Hf2ScNb5C8 (P1), close pair by HSE03 → density of states within about 0.4 eV of the Fermi level 0.250 states/eV per atom